## francium barium chloride (Fr2BaCl4) in No. 139
HISS results
conduction-band effective mass: 0.43 m0